Computed values

Task: estimate the MACE-MPA-0+D3(BJ) (machine-learned potential) result for Ta3VO10 [Pm] (at 6 GPa).
Answer: atomic volume 11.6 Å3/atom

Task: estimate the PET-OMat-S (machine-learned potential) result for trigonal GeSi₅ [P3m1].
Answer: Voigt–Reuss–Hill shear modulus 58.28 GPa, Young's modulus E in the Hill approximation 141.6 GPa, elastic stiffness coefficient c11 168.2 GPa, elastic stiffness coefficient c12 44.82 GPa, elastic stiffness coefficient c13 35.26 GPa and elastic stiffness coefficient c33 176.2 GPa